When a (11-20)-oriented surface of trigonal MgCd$_{3}$STe$_{3}$ (P3m1) (6.7 Å thick) is calculated with DFT-HSE06, the conduction band minimum below the vacuum level is 3.27 eV.

When Ti replacing Sn in tetragonal silver indium tin telluride (Ag$_{2}$InSnTe$_{4}$) (I-42m) (sublattice concentration 1/4) is calculated with r2SCAN+rVV10, the near-Fermi-level density of states (DOS, window half-width ≈ 0.4 eV) is 0.233 states/eV per atom, the spin polarization near the Fermi level is 12.25 %, the net spin magnetisation per cell is 1.075 μB and the largest on-site spin moment is 0.956 μB.

When the (110) surface of Zr2AsN (P4/mmm) (5.0 Å film) is calculated with DFT-r2SCAN, the avg. NN distance r$_{NN}$ is 2.302 Å, the geometric slab thickness excluding atomic radii is 3.726 Å and the minimum interatomic distance is 1.987 Å.

When the (11-20) surface of SnGe4S3Te2 (R3m) (8.1 Å film) is calculated with DFT-r2SCAN, the computed direct band gap is 1.034 eV.

We ran DFT-HSE06 on a (11-20)-oriented surface of rhombohedral intermetallic Sr$_{3}$Ni$_{3}$Ga$_{4}$ (R3m) (10.3 Å thick) (remark: doubtful: it includes the strain energy of another functional's geometry) and found that its surface energy is 1.03 J/m2.

We ran DFT-PBEsol on the (311) surface of VRh3 (Pm-3m) (5.7 Å film) and found that its electron work function is 4.53 eV.

We ran optB88-vdW on trigonal intermetallic Co$_{3}$Pd$_{5}$Ni$_{2}$ (P3m1) and found that its near-Fermi-level density of states (DOS, window half-width ≈ 0.4 eV) is 1.284 states/eV per atom, its spin polarization near the Fermi level is -57.81 % and its largest on-site spin moment is 1.922 μB.

When a (100)-oriented surface of tetragonal platinum silicide (Pt$_{4}$Si) (P4/nmm) (3.9 Å thick) is calculated with BLYP (remark: doubtful), the near-Fermi-level density of states (DOS, window half-width ≈ 0.2 eV) is 0.731 states/eV per atom.

We ran AM05 on Ru2Al3 (I4/mmm) and found that its near-Fermi-level density of states (DOS, window half-width ≈ 0.4 eV) is 0.349 states/eV per atom.

We ran PBEsol+SOC on a (110)-oriented surface of monoclinic cesium molybdenum oxide (CsMoO$_{3}$) (P2$_{1}$/m) (8.0 Å thick) and found that its largest on-site spin moment is 0.899 μB and its largest orbital moment magnitude on any atom is 0.030 μB.

When Te substituting for Ru in Ba3CaRu2O9 (P63/mmc) (1 in 4) is calculated with DFT-PBEsol (remark: not the ground state), the net spin magnetisation per cell is 6 μB and the largest on-site spin moment is 1.368 μB.

We ran DFT-PBEsol on the neutral In vacancy (next to 2 Hf, 4 In and 6 Ti) in orthorhombic intermetallic HfTi$_{5}$In$_{6}$ (Immm) (36-atom cell, chemical potentials of the pure elements) and found that its formation enthalpy is 2.34 eV.

We ran DFT-HSE06 on Pd substituting for Au in BaAuSn3 (I4mm) (1 in 5) and found that its near-Fermi-level density of states (DOS, window half-width ≈ 0.4 eV) is 0.257 states/eV per atom.

We ran DFT-r2SCAN on Br replacing S (site 3 of 5) in monoclinic MgZn$_{7}$S$_{5}$Se$_{3}$ (Cm) (sublattice concentration 1/10) and found that its unit cell dimension a is 26.61 Å, its lattice constant b is 3.957 Å, its cell length c is 6.834 Å, its mean distance between the dopant and its 4 nearest neighbours is 2.680 Å and its ΔV/V (per-atom volumes) is 2.943 %.

We ran PET-MAD-S 1.6 (machine-learned potential) on a (0001)-oriented surface of rhombohedral Ru (R-3m) (10.7 Å thick) and found that its surface energy is 2.60 J/m2.

When CaPtSiGe2 (I4mm) is calculated with PET-MAD-S 1.6 (machine-learned potential), the frequency of the lowest Γ-point optical mode (negative values denote imaginary frequencies) is 106.7 1/cm.

We ran HLE16 on a 2D form of monoclinic Pd$_{2}$GeO$_{6}$ (C2/m) (3-layer-thick film) and found that its ionization energy is 10.16 eV.

When the neutral Rh vacancy in cubic intermetallic FeRhPdZn (F-43m) (32-atom cell, chemical potentials of the pure elements) is calculated with DFT-PBEsol, the formation enthalpy is 1.51 eV.

Experimentally, SiSe2 (phase not stated) has a band gap of 2.4 eV. When monoclinic SiSe$_{2}$ (P2$_{1}$/c) is calculated with DD-r2SCANH, the computed maximum bandgap in the neighbourhood of the Fermi energy is 3.774 eV and the computed ε(lowest unoccupied) − ε(highest occupied) is 3.774 eV.

When the (100) surface of ScCuOS (P4/nmm) (3.6 Å film) is calculated with DFT-HSE06, the computed E$_{gap}$ is 2.48 eV.

We ran PBE0 on P replacing N (next to 6 Al) in trigonal yttrium scandium aluminum nitride (YSc$_{2}$Al$_{3}$N$_{6}$) (P-3m1) (sublattice concentration 1/24) and found that its computed maximum bandgap in the neighbourhood of the Fermi energy is 1.250 eV and its computed ε(lowest unoccupied) − ε(highest occupied) is 1.250 eV.

When a thin film exposing the (100) face of intermetallic Ta$_{2}$WMo$_{6}$ (about 12 Å thick, orientation given in the ordered crystal's axes, with titanium in place of the outermost molybdenum) is calculated with DFT-r2SCAN, the near-Fermi-level density of states (DOS, window half-width ≈ 0.2 eV) is 0.704 states/eV per atom.

When the (11-20) surface of Pt3Cu4Al (R3m) (4.1 Å film) is calculated with DFT-PBEsol, the surface energy is 1.93 J/m2.

We ran HISS on a (010)-oriented surface of orthorhombic Na$_{3}$Sr$_{2}$CaSb$_{2}$Bi (Amm2) (13.9 Å thick) (remark: doubtful: it includes the strain energy of another functional's geometry) and found that its surface energy is 0.65 J/m2.

We ran HISS on a (001)-oriented surface of low-temperature orthorhombic NaCN (Pmmn) (19.4 Å thick) and found that its conduction band minimum below the vacuum level is 1.86 eV.

When a thin film exposing the (0001) face of intermetallic Ti$_{4}$In$_{3}$ (thickness ≈ 12 Å, indexed as {0001} in the underlying hexagonal cell) is calculated with HISS, the computed E$_{gap}$ is 0.00 eV.

When Nb replacing Zr (11-fold site) in hexagonal intermetallic Hf$_{2}$Zr$_{7}$ (P-62m) (sublattice concentration 1/21) is calculated with DFT-PBEsol, the substitutional energy is 0.48 eV.

When the neutral Rh vacancy in monoclinic intermetallic RhAu$_{2}$Bi$_{4}$ (C2/m) (28-atom simulation cell) is calculated with DFT-r2SCAN, the near-Fermi-level density of states (DOS, window half-width ≈ 0.4 eV) is 0.448 states/eV per atom.

When Sr6AgPt (R-3) is calculated with DFT-PBEsol, the average volume per atom is 42.9 Å3/atom.

We ran BEEF-vdW on tetragonal intermetallic Ti$_{2}$RuAu (P4/mmm) and found that its near-Fermi-level density of states (DOS, window half-width ≈ 0.2 eV) is 1.035 states/eV per atom and its average electron speed at the Fermi level is 2.977 10⁵ m/s.

We ran DFT-PBEsol on Cd replacing Ag (next to 8 Ag and 4 Ga) in tetragonal intermetallic Ag$_{6}$GaAl (P4/mmm) (sublattice concentration 1/24) and found that its near-Fermi-level density of states (DOS, window half-width ≈ 0.4 eV) is 0.299 states/eV per atom.

When La replacing Mo in D019 MoIr$_{3}$ (sublattice concentration 1/6) is calculated with DFT-PBEsol, the substitutional energy is 1.83 eV.